{"compound": "diamond-cubic Ge", "system": "P–vacancy pair, measured cell parameters, net charge -2, electron spin 1/2, defect symmetry close to Cs", "method": "DD-PBE0 on HSE06 geometries", "remark": "probably depends on the cell's size; sensitive to the k-mesh", "total spin population on the Ge atoms [electrons]": 0.99, "total spin population on the P atoms [electrons]": 0.01}